Within r²SCAN+rVV10, Si(BO3)F in R3 is found to have a calculated E$_g$ of 6.61 eV.